Simulation summary

[r2SCAN] a-SiO₂-B₂O₃-La₂O₃ (molar ratio 67.5:23.2:9.3) (remark: a learned potential made the glass): static relative permittivity εr = 6.250
[r2SCAN] a-Si₀.₈₃N₀.₀₇H₀.₁ (2.344 g/cc) (remark: a learned potential made the glass): static relative permittivity εr = 14.507
[r2SCAN] amorphous Si58H42 at 1.923 g/cm³ (remark: a learned potential made the glass): static relative permittivity εr = 9.961
[r2SCAN] a-Al₀.₄₁Sr₀.₂₃Lu₀.₁₉Hf₀.₁₇O₀.₈₁N₀.₄₄ (remark: a learned potential made the glass): static relative permittivity εr = 13.283
[r2SCAN] a-SiO₂-Al₂O₃-TeO₂ (molar ratio 39:2.6:58.5) (remark: a learned potential made the glass): static relative permittivity εr = 12.425
[r2SCAN] a-Si₀.₅₈Al₀.₄₂O₀.₈₈N₀.₆₁ (remark: a learned potential made the glass): static relative permittivity εr = 7.103
[r2SCAN] a-Te₆₄Ge₂₂In₁₄ (remark: a learned potential made the glass): static relative permittivity εr = 27.011
[r2SCAN] amorphous Ge9Se80S11 (remark: a learned potential made the glass): static relative permittivity εr = 7.977
[r2SCAN] amorphous ZrO₂-doped SiO₂ (11 mol% ZrO₂) (remark: a learned potential made the glass): static relative permittivity εr = 4.716
[r2SCAN] a-La₂O₃-SiO₂-ZrO₂ (molar ratio 25.8:50.3:23.9) (remark: a learned potential made the glass): static relative permittivity εr = 16.856
[r2SCAN] amorphous Si61Al23Ge16 oxide (remark: a learned potential made the glass): static relative permittivity εr = 4.891
[r2SCAN] a-In₂O₃-ZnO-HfO₂-SnO₂ (molar ratio 53.8:20:15.4:10.8) (remark: a learned potential made the glass): static relative permittivity εr = 16.655
[r2SCAN] a-Hf₀.₇₆Sr₀.₂₄O₁.₃₇N₀.₂₆ (remark: a learned potential made the glass): static relative permittivity εr = 18.667
[r2SCAN] a-SiO₂-B₂O₃ (molar ratio 88.9:11.1) (remark: a learned potential made the glass): static relative permittivity εr = 3.715
[r2SCAN] a-Al₂O₃-BaO (molar ratio 52.7:47.3) (remark: a learned potential made the glass): static relative permittivity εr = 10.846
[r2SCAN] amorphous Ge44Se28Te28 (remark: a learned potential made the glass): static relative permittivity εr = 24.103
[r2SCAN] a-Hf₀.₈₅Sc₀.₀₈Si₀.₀₇O₁.₆₃N₀.₂₂ (remark: a learned potential made the glass): static relative permittivity εr = 19.829
[r2SCAN] a-ZrO₂-BaO (molar ratio 62:38) (remark: a learned potential made the glass): static relative permittivity εr = 16.898
[r2SCAN] a-HfO₂-ZrO₂-Nb₂O₅-SiO₂ (molar ratio 56:25.3:9.9:8.8) (remark: a learned potential made the glass): static relative permittivity εr = 19.014
[r2SCAN] a-La₀.₃₉Si₀.₃₂Al₀.₂₉O₀.₇₁N₀.₆₃ (remark: a learned potential made the glass): static relative permittivity εr = 16.299
[r2SCAN] a-SnO₂-In₂O₃-Al₂O₃ (molar ratio 71:16.8:12.3) (remark: a learned potential made the glass): static relative permittivity εr = 14.397
[r2SCAN] a-Al₂O₃-TiO₂ (molar ratio 42.9:57.1) (remark: a learned potential made the glass): static relative permittivity εr = 15.647
[r2SCAN] a-HfO₂-La₂O₃-SrO (molar ratio 69.9:20.5:9.6) (remark: a learned potential made the glass): static relative permittivity εr = 20.956
[r2SCAN] a-Al₂O₃-MgO (molar ratio 51.5:48.5) (remark: a learned potential made the glass): static relative permittivity εr = 8.860
[r2SCAN] a-In₂O₃-ZnO-SnO₂ (29 mol% ZnO and 26.1 mol% SnO₂, balance In₂O₃) (remark: a learned potential made the glass): static relative permittivity εr = 15.726
[r2SCAN] a-B₂O₃-La₂O₃-SiO₂-TiO₂ (molar ratio 54.4:21.1:12.3:12.3) (remark: a learned potential made the glass): static relative permittivity εr = 9.740
[r2SCAN] amorphous Y94Si6 oxide (remark: a learned potential made the glass): static relative permittivity εr = 17.500
[r2SCAN] a-SnO₂-ZnO-In₂O₃ (20.7 mol% ZnO and 8.7 mol% In₂O₃, balance SnO₂) (remark: a learned potential made the glass): static relative permittivity εr = 13.988
[r2SCAN] a-Si₀.₆₆Al₀.₁₆La₀.₀₉Mg₀.₀₉O₁.₁₇N₀.₄₁ (remark: a learned potential made the glass): static relative permittivity εr = 8.596
[r2SCAN] a-SiO₂-B₂O₃-TiO₂-Al₂O₃ (molar ratio 57.5:19.4:17.5:5.6) (remark: a learned potential made the glass): static relative permittivity εr = 4.964
[r2SCAN] a-Te₆₈Ge₃₂ (remark: a learned potential made the glass): static relative permittivity εr = 28.496
[r2SCAN] amorphous Ge29Sb12Se37S22 (remark: a learned potential made the glass): static relative permittivity εr = 15.837